First-principles data

NaSr3Pd [I4mm] by PBEsol → E_form -0.2 eV/atom
ZrW2PtS8 [P3m1] by r2SCAN+rVV10 → E_form -0.9 eV/atom